{"compound": "Pd2Ni3 (10-11)", "space_group": "R-3m, No. 166", "system": "6.8 Å film", "method": "r2SCAN+rVV10", "remark": "doubtful: it includes the strain energy of another functional's geometry", "surface energy [J/m²]": 2.2}